Computed values

Task: estimate the rev-vdW-DF2 result for the reaction 12 HfCpCl3(g) + 4 NH3(g) → Hf3N4(s) + 9 HfCl4(g) + 12 CpH(g) (remark: this method missed its lab check, putting depositions too far uphill).
Answer: electronic energy change of the reaction, ΔE 8.17 eV, thermodynamic driving force as ΔG of reaction at 200 °C, each gas at 1 bar 3.98 eV, thermodynamic driving force as ΔG of reaction at 300 °C, each gas at 1 bar 3.30 eV and thermodynamic driving force as ΔG of reaction at 400 °C, each gas at 1 bar 2.65 eV

Q: What does rev-vdW-DF2 give for the reaction NiCp(NO)(g) + 12/5 SiH2Cl2(g) → NiSi(s) + 4/5 CpH(g) + 7/5 SiCl2(g) + CO(g) + 2 HCl(g) + NH3(g) (remark: this method missed its lab check, putting depositions too far uphill)?
A: The electronic energy change of the reaction, ΔE is 0.69 eV, the thermodynamic driving force as ΔG of reaction at 200 °C, each gas at 1 bar is -1.24 eV, the thermodynamic driving force as ΔG of reaction at 300 °C, each gas at 1 bar is -1.64 eV and the thermodynamic driving force as ΔG of reaction at 400 °C, each gas at 1 bar is -2.05 eV.

Task: estimate the optB88-vdW//rev-vdW-DF2 result for the reaction Ru(C6H6)(chd)(g) + Al(C2H5)3(g) → RuAl(s) + 2 C6H6(g) + 3 C2H4(g) + 5/2 H2(g) (chd: 1,3-cyclohexadiene) (remark: this method missed its lab check, putting depositions too far uphill).
Answer: electronic energy change of the reaction, ΔE 0.28 eV, thermodynamic driving force as ΔG of reaction at 200 °C, each gas at 1 bar -3.78 eV, thermodynamic driving force as ΔG of reaction at 300 °C, each gas at 1 bar -4.49 eV and thermodynamic driving force as ΔG of reaction at 400 °C, each gas at 1 bar -5.19 eV

Q: What does optB88-vdW//rev-vdW-DF2 give for the reaction Sc(Me-amd)Cp2(g) + 4 [Al(CH3)2Cl]2(g) → Al3Sc(s) + AlCp(g) + 4 Al(CH3)Cl2(g) + 19/2 C2H4(g) + 2 HCN(g) + 5 H2(g) (Me-amd: N,N'-dimethylacetamidinate) (remark: this method missed its lab check, putting depositions too far uphill)?
A: The electronic energy change of the reaction, ΔE is 19.44 eV, the thermodynamic driving force as ΔG of reaction at 200 °C, each gas at 1 bar is 7.18 eV, the thermodynamic driving force as ΔG of reaction at 300 °C, each gas at 1 bar is 4.95 eV and the thermodynamic driving force as ΔG of reaction at 400 °C, each gas at 1 bar is 2.74 eV.

Task: estimate the optB88-vdW//rev-vdW-DF2 result for Mo(C6H6)2 (g) + 15 O2 (g) = Mo (s) + 12 CO2 (g) + 6 H2O (g) (remark: this method missed its lab check, putting depositions too far uphill).
Answer: electronic energy change of the reaction, ΔE -63.22 eV, thermodynamic driving force as ΔG of reaction at 200 °C, each gas at 1 bar -63.97 eV, thermodynamic driving force as ΔG of reaction at 300 °C, each gas at 1 bar -64.23 eV and thermodynamic driving force as ΔG of reaction at 400 °C, each gas at 1 bar -64.49 eV

Q: What does RPBE//rev-vdW-DF2 give for the reaction Ru(cymene)(chd)(g) + 23/2 O3(g) → Ru(s) + 16 CO2(g) + 17/2 H2(g) + 5/2 H2O(g) (chd: 1,3-cyclohexadiene, cymene: p-cymene) (remark: this method missed its lab check, putting depositions too far uphill)?
A: The electronic energy change of the reaction, ΔE is -84.51 eV, the thermodynamic driving force as ΔG of reaction at 200 °C, each gas at 1 bar is -94.59 eV, the thermodynamic driving force as ΔG of reaction at 300 °C, each gas at 1 bar is -96.47 eV and the thermodynamic driving force as ΔG of reaction at 400 °C, each gas at 1 bar is -98.35 eV.

Q: What does optB88-vdW//rev-vdW-DF2 give for the reaction Co(acac)2(g) + 2 SiHCl3(g) + 3 H2(g) → CoSi2(s) + 2 CH3CCC(CH3)O(g) + 6 HCl(g) + 2 H2O(g) (acac: acetylacetonate) (remark: this method missed its lab check, putting depositions too far uphill)?
A: The electronic energy change of the reaction, ΔE is 7.24 eV, the thermodynamic driving force as ΔG of reaction at 200 °C, each gas at 1 bar is 3.76 eV, the thermodynamic driving force as ΔG of reaction at 300 °C, each gas at 1 bar is 3.04 eV and the thermodynamic driving force as ΔG of reaction at 400 °C, each gas at 1 bar is 2.33 eV.

Task: estimate the rev-vdW-DF2 result for the reaction Ni(acac)2(g) + 6 NH3(g) → Ni(s) + 6 HCN(g) + 4 CO(g) + 13 H2(g) (acac: acetylacetonate) (remark: this method missed its lab check, putting depositions too far uphill).
Answer: electronic energy change of the reaction, ΔE 19.12 eV, thermodynamic driving force as ΔG of reaction at 200 °C, each gas at 1 bar 5.39 eV, thermodynamic driving force as ΔG of reaction at 300 °C, each gas at 1 bar 3.20 eV and thermodynamic driving force as ΔG of reaction at 400 °C, each gas at 1 bar 0.98 eV

Task: estimate the r2SCAN+rVV10//rev-vdW-DF2 result for the reaction 3 Al(CH3)3(g) + ZrI4(g) → ZrAl3(s) + 5/2 C2H6(g) + 4 CH3I(g) (remark: this method missed its lab check, putting depositions too far uphill).
Answer: electronic energy change of the reaction, ΔE 1.73 eV, thermodynamic driving force as ΔG of reaction at 200 °C, each gas at 1 bar 1.42 eV, thermodynamic driving force as ΔG of reaction at 300 °C, each gas at 1 bar 1.32 eV and thermodynamic driving force as ΔG of reaction at 400 °C, each gas at 1 bar 1.23 eV

Q: What does RPBE//rev-vdW-DF2 give for the reaction Cu(acac)2(g) + chd(g) → Cu(s) + Hacac(g) + C6H6(g) + CH3C(CH2)OH(g) + CH2CO(g) (Hacac: acetylacetone (enol), acac: acetylacetonate, chd: 1,3-cyclohexadiene) (remark: this method missed its lab check, putting depositions too far uphill)?
A: The electronic energy change of the reaction, ΔE is 0.11 eV, the thermodynamic driving force as ΔG of reaction at 200 °C, each gas at 1 bar is -1.60 eV, the thermodynamic driving force as ΔG of reaction at 300 °C, each gas at 1 bar is -1.92 eV and the thermodynamic driving force as ΔG of reaction at 400 °C, each gas at 1 bar is -2.23 eV.

Task: estimate the rev-vdW-DF2 result for the reaction ZrCpCl3(g) + 7/6 Si3H8(g) → ZrSi2(s) + CpH(g) + 3/2 SiCl2(g) + 25/6 H2(g) (remark: this method missed its lab check, putting depositions too far uphill).
Answer: electronic energy change of the reaction, ΔE 2.68 eV, thermodynamic driving force as ΔG of reaction at 200 °C, each gas at 1 bar 0.07 eV, thermodynamic driving force as ΔG of reaction at 300 °C, each gas at 1 bar -0.43 eV and thermodynamic driving force as ΔG of reaction at 400 °C, each gas at 1 bar -0.92 eV

Task: estimate the RPBE//rev-vdW-DF2 result for the reaction MoO2Br2(g) + 9 SiH2I2(g) → MoSi2(s) + 2 SiI3OH(g) + 4 SiHI3(g) + SiBr2(g) + 6 H2(g) (remark: this method missed its lab check, putting depositions too far uphill).
Answer: electronic energy change of the reaction, ΔE -1.68 eV, thermodynamic driving force as ΔG of reaction at 200 °C, each gas at 1 bar -2.84 eV, thermodynamic driving force as ΔG of reaction at 300 °C, each gas at 1 bar -3.08 eV and thermodynamic driving force as ΔG of reaction at 400 °C, each gas at 1 bar -3.34 eV

Q: What does optB88-vdW//rev-vdW-DF2 give for the reaction Rh(CH2CHCHCH2)Cp(g) + 15/2 H2(g) → Rh(s) + CH2CHCHCH2(g) + 5 CH4(g) (remark: this method missed its lab check, putting depositions too far uphill)?
A: The electronic energy change of the reaction, ΔE is -6.20 eV, the thermodynamic driving force as ΔG of reaction at 200 °C, each gas at 1 bar is -4.07 eV, the thermodynamic driving force as ΔG of reaction at 300 °C, each gas at 1 bar is -3.87 eV and the thermodynamic driving force as ΔG of reaction at 400 °C, each gas at 1 bar is -3.63 eV.

Task: estimate the optB88-vdW//rev-vdW-DF2 result for the reaction Ru(C6H6)(chd)(g) + 6 Al(C2H5)3(g) → RuAl6(s) + 2 C6H6(g) + 9 C2H4(g) + 9 C2H6(g) + H2(g) (chd: 1,3-cyclohexadiene) (remark: this method missed its lab check, putting depositions too far uphill).
Answer: electronic energy change of the reaction, ΔE -1.44 eV, thermodynamic driving force as ΔG of reaction at 200 °C, each gas at 1 bar -10.27 eV, thermodynamic driving force as ΔG of reaction at 300 °C, each gas at 1 bar -11.97 eV and thermodynamic driving force as ΔG of reaction at 400 °C, each gas at 1 bar -13.62 eV

Task: estimate the rev-vdW-DF2 result for the reaction WO2Cl2(g) + 3/2 N2H4(g) → W(s) + 3/2 N2(g) + 2 HCl(g) + 2 H2O(g) (remark: this method missed its lab check, putting depositions too far uphill).
Answer: electronic energy change of the reaction, ΔE 0.47 eV, thermodynamic driving force as ΔG of reaction at 200 °C, each gas at 1 bar -1.81 eV, thermodynamic driving force as ΔG of reaction at 300 °C, each gas at 1 bar -2.22 eV and thermodynamic driving force as ΔG of reaction at 400 °C, each gas at 1 bar -2.62 eV

Q: What does rev-vdW-DF2 give for the reaction Cu(acac)2(g) + 6 Al(CH3)2Cl(g) → CuAl(s) + 2 Al(acac)(CH3)2(g) + 3 Al(CH3)Cl2(g) + 5 CH3(g) (acac: acetylacetonate) (remark: this method missed its lab check, putting depositions too far uphill)?
A: The electronic energy change of the reaction, ΔE is 3.87 eV, the thermodynamic driving force as ΔG of reaction at 200 °C, each gas at 1 bar is 1.92 eV, the thermodynamic driving force as ΔG of reaction at 300 °C, each gas at 1 bar is 1.59 eV and the thermodynamic driving force as ΔG of reaction at 400 °C, each gas at 1 bar is 1.27 eV.

Task: estimate the rev-vdW-DF2 result for the reaction 13/2 ScSi(s) + ScCp3(g) → 15/2 ScH2(s) + 13/2 SiC(s) + 17/2 C(s) (remark: this method missed its lab check, putting depositions too far uphill).
Answer: electronic energy change of the reaction, ΔE -8.46 eV, thermodynamic driving force as ΔG of reaction at 200 °C, each gas at 1 bar -7.70 eV, thermodynamic driving force as ΔG of reaction at 300 °C, each gas at 1 bar -7.26 eV and thermodynamic driving force as ΔG of reaction at 400 °C, each gas at 1 bar -6.82 eV

Task: estimate the RPBE//rev-vdW-DF2 result for the reaction Ti(CH3)Cl3(g) + 4 SiH2Cl2(g) → TiSi2(s) + 2 SiCl2(g) + CH4(g) + 7 HCl(g) (remark: this method missed its lab check, putting depositions too far uphill).
Answer: electronic energy change of the reaction, ΔE 6.79 eV, thermodynamic driving force as ΔG of reaction at 200 °C, each gas at 1 bar 3.70 eV, thermodynamic driving force as ΔG of reaction at 300 °C, each gas at 1 bar 3.09 eV and thermodynamic driving force as ΔG of reaction at 400 °C, each gas at 1 bar 2.48 eV

Task: estimate the RPBE//rev-vdW-DF2 result for the reaction Co(acac)2(g) → Co(s) + 9/2 C(s) + 2 CO2(g) + 7/2 CH4(g) (acac: acetylacetonate) (remark: this method missed its lab check, putting depositions too far uphill).
Answer: electronic energy change of the reaction, ΔE -3.25 eV, thermodynamic driving force as ΔG of reaction at 200 °C, each gas at 1 bar -6.33 eV, thermodynamic driving force as ΔG of reaction at 300 °C, each gas at 1 bar -6.91 eV and thermodynamic driving force as ΔG of reaction at 400 °C, each gas at 1 bar -7.47 eV

Q: What does RPBE//rev-vdW-DF2 give for the reaction ScCp2Cl(g) + 5/2 Si2Cl6(g) → ScSi(s) + 4 SiCl4(g) + 5 C2H2(g) (remark: this method missed its lab check, putting depositions too far uphill)?
A: The electronic energy change of the reaction, ΔE is 10.95 eV, the thermodynamic driving force as ΔG of reaction at 200 °C, each gas at 1 bar is 6.42 eV, the thermodynamic driving force as ΔG of reaction at 300 °C, each gas at 1 bar is 5.59 eV and the thermodynamic driving force as ΔG of reaction at 400 °C, each gas at 1 bar is 4.77 eV.

Task: estimate the optB88-vdW//rev-vdW-DF2 result for the reaction NiCp2(g) + 5 AlH3(N(CH3)3)(g) → NiAl3(s) + 2 AlCp(g) + 5 N(CH3)3(g) + 15/2 H2(g) (remark: this method missed its lab check, putting depositions too far uphill).
Answer: electronic energy change of the reaction, ΔE -0.29 eV, thermodynamic driving force as ΔG of reaction at 200 °C, each gas at 1 bar -5.52 eV, thermodynamic driving force as ΔG of reaction at 300 °C, each gas at 1 bar -6.54 eV and thermodynamic driving force as ΔG of reaction at 400 °C, each gas at 1 bar -7.56 eV

Task: estimate the rev-vdW-DF2 result for the reaction Ir(EtCp)(chd)(g) + 1/12 CH3OH(g) → Ir(s) + 13/6 chd(g) + 1/12 CO(g) (chd: 1,3-cyclohexadiene) (remark: this method missed its lab check, putting depositions too far uphill).
Answer: electronic energy change of the reaction, ΔE 0.13 eV, thermodynamic driving force as ΔG of reaction at 200 °C, each gas at 1 bar -0.87 eV, thermodynamic driving force as ΔG of reaction at 300 °C, each gas at 1 bar -1.06 eV and thermodynamic driving force as ΔG of reaction at 400 °C, each gas at 1 bar -1.25 eV

Task: estimate the RPBE//rev-vdW-DF2 result for the reaction Pt(CH3)3Cp(g) + 2 HCHO(g) → Pt(s) + 4 C2H2(g) + 2 CO(g) + 5 H2(g) (remark: this method missed its lab check, putting depositions too far uphill).
Answer: electronic energy change of the reaction, ΔE 8.76 eV, thermodynamic driving force as ΔG of reaction at 200 °C, each gas at 1 bar 2.34 eV, thermodynamic driving force as ΔG of reaction at 300 °C, each gas at 1 bar 1.26 eV and thermodynamic driving force as ΔG of reaction at 400 °C, each gas at 1 bar 0.16 eV

Q: What does rev-vdW-DF2 give for the reaction 6 Cu(s) + O3(g) → 3 Cu2O(s) (remark: not checked against measurements)?
A: The electronic energy change of the reaction, ΔE is -5.54 eV, the thermodynamic driving force as ΔG of reaction at 200 °C, each gas at 1 bar is -4.78 eV, the thermodynamic driving force as ΔG of reaction at 300 °C, each gas at 1 bar is -4.64 eV and the thermodynamic driving force as ΔG of reaction at 400 °C, each gas at 1 bar is -4.49 eV.

Q: What does RPBE//rev-vdW-DF2 give for the reaction Hf(CH3)2Cp2(g) + 2 SiH2Cl2(g) → HfSi(s) + 2 CpH(g) + SiHCl3(g) + 1/2 C2H4(g) + CH4(g) + HCl(g) (remark: this method missed its lab check, putting depositions too far uphill)?
A: The electronic energy change of the reaction, ΔE is 0.68 eV, the thermodynamic driving force as ΔG of reaction at 200 °C, each gas at 1 bar is -0.85 eV, the thermodynamic driving force as ΔG of reaction at 300 °C, each gas at 1 bar is -1.17 eV and the thermodynamic driving force as ΔG of reaction at 400 °C, each gas at 1 bar is -1.49 eV.

Q: What does r2SCAN+rVV10//rev-vdW-DF2 give for the reaction 6 HfN(s) + N2H4(g) → 2 Hf3N4(s) + 2 H2(g) (remark: not checked against measurements)?
A: The electronic energy change of the reaction, ΔE is -2.75 eV, the thermodynamic driving force as ΔG of reaction at 200 °C, each gas at 1 bar is -3.48 eV, the thermodynamic driving force as ΔG of reaction at 300 °C, each gas at 1 bar is -3.53 eV and the thermodynamic driving force as ΔG of reaction at 400 °C, each gas at 1 bar is -3.60 eV.

Q: What does RPBE//rev-vdW-DF2 give for the reaction Cu(hfac)(vtms)(g) + 7/6 [AlH(CH3)2]3(g) → CuAl2(s) + Al(hfac)(CH3)2(g) + 1/2 Al(CH3)3(g) + vtms(g) + 7/2 CH4(g) (hfac: hexafluoroacetylacetonate, vtms: vinyltrimethylsilane, SiC5H12) (remark: this method missed its lab check, putting depositions too far uphill)?
A: The electronic energy change of the reaction, ΔE is -3.68 eV, the thermodynamic driving force as ΔG of reaction at 200 °C, each gas at 1 bar is -5.79 eV, the thermodynamic driving force as ΔG of reaction at 300 °C, each gas at 1 bar is -6.24 eV and the thermodynamic driving force as ΔG of reaction at 400 °C, each gas at 1 bar is -6.69 eV.

Q: What does RPBE//rev-vdW-DF2 give for the reaction Ni(dmap)2(g) + 2 SiH3N(CH3)2(g) → NiSi2(s) + Hdmap(g) + CH3N(CH3)CH2C(CH3)O(g) + 2 HN(CH3)2(g) + 2 H2(g) (Hdmap: 1-dimethylamino-2-propanol, dmap: 1-dimethylamino-2-propoxide) (remark: this method missed its lab check, putting depositions too far uphill)?
A: The electronic energy change of the reaction, ΔE is -1.41 eV, the thermodynamic driving force as ΔG of reaction at 200 °C, each gas at 1 bar is -3.62 eV, the thermodynamic driving force as ΔG of reaction at 300 °C, each gas at 1 bar is -4.07 eV and the thermodynamic driving force as ΔG of reaction at 400 °C, each gas at 1 bar is -4.52 eV.

Task: estimate the RPBE//rev-vdW-DF2 result for the reaction Ni(iPr-amd)2(g) + 2 Al(CH3)2Cl(g) + 1/2 H2(g) → NiAl(s) + Al(CH3)Cl2(g) + 2 CH3CH(CH3)NC(CH3)NC(CH3)CH3(g) + 3 CH4(g) (iPr-amd: N,N'-diisopropylacetamidinate) (remark: this method missed its lab check, putting depositions too far uphill).
Answer: electronic energy change of the reaction, ΔE -3.11 eV, thermodynamic driving force as ΔG of reaction at 200 °C, each gas at 1 bar -4.84 eV, thermodynamic driving force as ΔG of reaction at 300 °C, each gas at 1 bar -5.18 eV and thermodynamic driving force as ΔG of reaction at 400 °C, each gas at 1 bar -5.51 eV

Task: estimate the optB88-vdW//rev-vdW-DF2 result for the reaction 5 TiCpCl3(g) + 23 SiH4(g) → Ti5Si3(s) + 5 cyclo[CH(SiH3)CHCHCHCH](g) + 15 SiH3Cl(g) + 16 H2(g) (remark: this method missed its lab check, putting depositions too far uphill).
Answer: electronic energy change of the reaction, ΔE 7.25 eV, thermodynamic driving force as ΔG of reaction at 200 °C, each gas at 1 bar 2.04 eV, thermodynamic driving force as ΔG of reaction at 300 °C, each gas at 1 bar 1.06 eV and thermodynamic driving force as ΔG of reaction at 400 °C, each gas at 1 bar 0.01 eV

Q: What does optB88-vdW//rev-vdW-DF2 give for the reaction HfBr4(gas) + 4/3 Si3H8(gas) ⟶ HfSi2(solid) + 2 SiBr2(gas) + 16/3 H2(gas) (remark: this method missed its lab check, putting depositions too far uphill)?
A: The electronic energy change of the reaction, ΔE is 3.20 eV, the thermodynamic driving force as ΔG of reaction at 200 °C, each gas at 1 bar is 0.29 eV, the thermodynamic driving force as ΔG of reaction at 300 °C, each gas at 1 bar is -0.25 eV and the thermodynamic driving force as ΔG of reaction at 400 °C, each gas at 1 bar is -0.80 eV.

Task: estimate the RPBE//rev-vdW-DF2 result for the reaction 3/2 [RhCl(CO)2]2(g) + 11/4 Si2H6(g) → Rh3Si4(s) + 3/2 SiCl2(g) + 6 CO(g) + 33/4 H2(g) (remark: this method missed its lab check, putting depositions too far uphill).
Answer: electronic energy change of the reaction, ΔE -0.17 eV